First-principles data

1. a-InGaZnO<sub>4</sub>, O atom (bonded to 1 In, 1 Ga and 2 Zn; 3.55 Å from the defect) at an O vacancy holding two H (charge +2; as one H on metal and a hydroxyl; the missing O was bonded to 1 In, 1 Ga and 1 Zn; nearest metals Ga at 1.8 Å, In at 2.4 Å, Zn at 2.5 Å, Zn at 3.0 Å and Ga at 3.6 Å): LAK on r2SCAN geometries (remark: such values missed their lab check; a learned potential made the glass) nuclear quadrupole coupling constant C_Q of ¹⁷O 1.71 MHz